Simulation summary

Task: estimate the r²SCAN result for Ga5PdRu4 (P4/mmm, No. 123).
Answer: bulk modulus under hydrostatic loading 209 GPa

Q: What does r2SCAN shifted to the HSE06 gap+SOC give for Bi3TiSbO9 (P21)?
A: The n(0) is 2.32, the electronic dielectric constant is 5.38, the real refractive index (589 nm) is 2.40, the optical anisotropy Δn in the long-wavelength limit is 0.044, the birefringence at a wavelength of 589 nm is 0.052 and the reciprocal dispersive power is 22.